Calculated properties

## CdAs2 (space group I4_122, tetragonal), +0.8% [001] uniaxial strain
PET-OMAD-S (machine-learned potential) results
E_strained − E_unstrained: 0.252 meV/atom
longitudinal stress in uniaxial tension (+) or compression (−): 0.400 GPa

## AgInTe2 (space group I-42d, tetragonal), +2.25% axial strain along [110] at fixed cross-section
PBEsol+D3(BJ) results
E_strained − E_unstrained: 3.565 meV/atom
longitudinal stress in uniaxial tension (+) or compression (−): 1.584 GPa

## CsRbTeF6 (space group P3, trigonal), (0001) biaxial strain, ε = -0.5%
r2SCAN results
E_strained − E_unstrained: 0.123 meV/atom
mean in-plane stress (negative in compression): -0.223 GPa

## SrBiAsO6 (space group P312, trigonal), +2.4% (0001) biaxial strain, out-of-plane dimension fixed
PET-OMAD-S (machine-learned potential) results
E_strained − E_unstrained: 14.74 meV/atom
mean in-plane stress (negative in compression): 6.544 GPa

## L10 AuCu (space group P4/mmm), -1% uniaxial strain along [100]
PET-OMAD-S (machine-learned potential) results
E_strained − E_unstrained: 0.417 meV/atom
longitudinal stress in uniaxial tension (+) or compression (−): -0.897 GPa

## Ca4H6BrCl (space group C2/m), +0.75% biaxial strain in the (010) plane
r²SCAN+D3(BJ) results
E_strained − E_unstrained: 0.457 meV/atom
mean in-plane stress (negative in compression): 0.683 GPa

## CaFe2Si2 (space group I4/mmm, tetragonal), +2% [100] uniaxial strain
HSE06 results
remark: doubtful
E_strained − E_unstrained: 2.167 meV/atom
longitudinal stress in uniaxial tension (+) or compression (−): 1.981 GPa

## ZnMg3S3Se (space group R3m, rhombohedral), (11-20) biaxial strain, ε = +0.5%
r2SCAN results
E_strained − E_unstrained: 0.377 meV/atom
mean in-plane stress (negative in compression): 0.529 GPa

## InB3N4 (space group P-43m, cubic), (111) biaxial strain, ε = +1%
GFN1-xTB (tight binding) results
E_strained − E_unstrained: 2.407 meV/atom
mean in-plane stress (negative in compression): 4.713 GPa

## LiLa2CuO2S2 (space group P-4m2, tetragonal), (100) biaxial strain, ε = +1.6%
r²SCAN+D4 results
E_strained − E_unstrained: 4.384 meV/atom
mean in-plane stress (negative in compression): 2.533 GPa

## YInGa2N4 (space group I-4), -3.6% biaxial strain in the (001) plane
PET-OMat-S (machine-learned potential) results
E_strained − E_unstrained: 18.59 meV/atom
mean in-plane stress (negative in compression): -6.088 GPa

## ScGa2AlN4 (space group Pmm2, orthorhombic), +2% [100] uniaxial strain
PBEsol results
E_strained − E_unstrained: 3.390 meV/atom
longitudinal stress in uniaxial tension (+) or compression (−): 4.593 GPa